First-principles data

cubic CuRh₂O₄ (Fd3̄m) / DFT (PBEsol) / cell length a 8.512 Å / density ρ 7.179 g cm⁻³ / mean NN distance 2.015 Å / shortest Cu–neighbor distance in the first coordination shell 2.006 Å / distance from copper to the furthest atom in its first coordination sphere 2.006 Å